r2SCAN+rVV10 run on RbMnCrSe3 (space group #11) finished: nearest-neighbour Mn–Se distance = 2.42 Å, nearest-neighbour Cr–Se distance = 2.49 Å, nearest-neighbour Rb–Se distance = 3.37 Å
r²SCAN run on MgPd3Zn3 (space group #166) finished: DOS at E_F = 0.34 per eV per atom
r²SCAN run on Sr2AuZn4Ge3 (space group #115) finished: real part ε_1 of the complex permittivity for 633 nm light = 7.6, imaginary relative permittivity (2nk) at 633 nm = 17
r²SCAN run on SrNi2Sb2 (space group #139) finished: volume-normalised absorption cross-section of a small spherical particle in water over 400–700 nm = 23 μm²/μm³, volume-normalised absorption cross-section of a small spherical particle in water over 700–1350 nm = 8.3 μm²/μm³
r²SCAN run on Mg2MnN2 (space group #12) finished: elastic modulus c11 = 191 GPa, elastic modulus c12 = 72.2 GPa, elastic modulus c13 = 33.8 GPa, elastic modulus c22 = 219 GPa, elastic modulus c23 = 94.1 GPa, elastic modulus c33 = 228 GPa
r2SCAN+U run on Ra2MnSi2O7 (space group #113) finished: avg. Bader charge (Ra) = 1.68 e, avg. Bader charge (Mn) = 1.51 e, avg. Bader charge (Si) = 3.30 e, avg. Bader charge (O) = -1.64 e
r2SCAN+rVV10 run on Pb2SeS (space group #166) finished: ΔE_f = -0.7 eV atom⁻¹
r2SCAN+U run on YVF7 (space group P21/c) finished: shear modulus G = 35.7 GPa, Young's modulus of elasticity = 87.7 GPa, Poisson ratio = 0.23, ρ = 3.70 g cm⁻³, bulk modulus B = 52.1 GPa, universal anisotropy index (5G_V/G_R + K_V/K_R − 6) = 2.0
r²SCAN run on beta-Nb2N (space group #162) finished: partial DOS of Nb 4d states at E_F per eV and Nb atom = 0.50, partial DOS of N 2p states at E_F per eV and N atom = 0.042
r2SCAN+rVV10 run on C4H6N2O4 (space group #2) finished: electron effective mass m* = 5.50 m_e
r²SCAN run on Ni4Pt2Ge (space group #1) finished: ΔE_f = -0.1 eV atom⁻¹
r2SCAN+rVV10 run on CdBr2 (space group P63mc) finished: computed min. direct gap = 3.45 eV; vs observed: CdBr2 (R-3m): band gap 4.47 eV
HSE06 run on Ce2PuN2Te2 (space group #12) finished: computed E_gap = 1.1 eV
r2SCAN + spin-orbit coupling run on KBi2CuS4 (space group #36) finished: SOC-induced valence-band spin splitting = 1 meV, valence-band spin-splitting constant = 0.09 eV Å, CB spin splitting = 100 meV, spin-splitting strength α in the conduction band = 1.2 eV Å
r²SCAN run on Ni2PdSn (space group #225) finished: CIELAB lightness = 78, CIELAB a* = 4, CIE b* = 9, chroma C* = 10
r²SCAN run on Co2RhSi2 (space group #127) finished: relative change in magnetic moment per unit volumetric strain, (dM/M)/(dV/V) = 3.53, bulk modulus B = 237 GPa